Simulation summary

[r2SCAN] Cu substituting for Al at the Σ5 (210)[001] symmetric tilt grain boundary in CsCl-type NiAl, most stable site, one solute atom per 0.73 nm²: shortest Cu-Ni distance from the solute = 2.50 Å, shortest Cu-Al distance from the solute = 2.75 Å, Bader charge of the Cu solute = -0.18 e, Voronoi volume of the Cu solute = 13.6 Å³